When the (010) facet of CaNbBi₂O₈ (space group Cmmm, no. 65) (slab thickness = 7.1 Å) is calculated with HSE12, the calculated electronic band gap is 0.00 eV.
When a thin (001)-oriented layer of CaPdIn₂ (~8 Å thick, outermost In replaced by Sn) is calculated with HSE06, the calculated electronic band gap is 0.00 eV.
When the (110) surface of Fe2Co (space group I4/mmm) (7.9 Å film) is calculated with HSE06, the calculated electronic band gap is 0.00 eV.
We ran HSE06 on TaW₆ (space group I4/mmm, no. 139) and found that its calculated electronic band gap is 0.00 eV.
We ran HSE03 on the (100) facet of Sc₅GeTe₄ (space group I4/m, no. 87) (slab thickness = 9.1 Å) and found that its calculated electronic band gap is 0.00 eV.
We ran PBEsol on the (010) facet of TiW₂NbO₈ (space group Cmm2, no. 35) (slab thickness = 3.4 Å) and found that its calculated electronic band gap is 0.00 eV.
We ran HSE06 on SrLu₂F₈ (space group C2/m, no. 12) and found that its calculated electronic band gap is 9.26 eV.
When SrCuBiS₃ (space group P2₁/m, no. 11) is calculated with r2SCAN, the calculated electronic band gap is 1.21 eV.
We ran LDA on ZnPI (space group P2₁/m, no. 11) and found that its calculated electronic band gap is 0.00 eV.
We ran HSE06 on the (010) facet of Ca₃Pd₂Au (space group Cmmm, no. 65) (slab thickness = 7.4 Å) and found that its calculated electronic band gap is 0.00 eV.
We ran HSE06 on Li₄Ge₂S₅O (space group Cm, no. 8) and found that its calculated electronic band gap is 1.64 eV.
We ran TM on IrRh₂ (space group I4₁/amd, no. 141) and found that its calculated electronic band gap is 0.00 eV.
When MgCu5 (space group C2/m) is calculated with r2SCAN, the calculated electronic band gap is 0.00 eV.
When a thin (100)-oriented layer of YMn₂GeSi (~8 Å thick, outermost Mn replaced by Cr) is calculated with HSE03, the calculated electronic band gap is 0.00 eV.
When CsKS2 (space group Imm2) is calculated with DD-r2SCANH, the calculated electronic band gap is 4.20 eV.
We ran LDA on a 2D sheet of Ge₃Te₄ (space group R-3m, no. 166) (number of layers: 2) and found that its calculated electronic band gap is 0.00 eV.